Computed values

Compound  Symmetry  Case  Functional  Work function Φ [eV]
Ga$_2$Ir$_3$Fe  P4/mmm  (101) surface, 5.7 Å slab  PBEsol  4.7